Q: What does HSE06 give for the (11-20) surface of In3GaPSb3 (R3m) (4.4 Å film)?
A: The calculated E_g is 1.8 eV.

Task: estimate the HSEsol result for the (010) surface of Ba4TeI4 (C2/m) (9.7 Å film).
Answer: calculated E_g 0.0 eV

When AgGaSe2 (I-42d) is measured, the band gap is 1.8 eV (chalcopyrite, 298 K, direct).
Task: estimate the r²SCAN result for chalcopyrite AGSe (I-42d, tetragonal).
Answer: calculated largest gap near E_F 0.807 eV and calculated HOMO-LUMO gap 0.807 eV

Q: What does r2SCAN+SOC give for tetragonal YPdAuAg (I-4m2, tetragonal) (remark: doubtful: it includes the strain energy of another functional's geometry)?
A: The heat of formation is -0.6 eV/atom.

Q: What does r²SCAN give for trigonal KMnSbI6 (P312, trigonal)?
A: The atomic volume is 43 Å³ per atom.

Q: What does r²SCAN give for a (11-20) thin film of BaLaPd2Ga2 (approx. thickness 9 Å, Pb instead of the outermost Ga)?
A: The workfunction is 3.4 eV.

Q: What does PBEsol give for tetragonal Ni12AlAs3 (P4/mmm, tetragonal)?
A: The C33 is 296.5 GPa, the C44 is 100.0 GPa and the ν_VRH is 0.321.

Task: estimate the r2SCAN+D3(BJ)-ATM result for hexagonal Mg3YZn3(0001) (P63/m, hexagonal) (6.8 Å thick layer).
Answer: workfunction 3.9 eV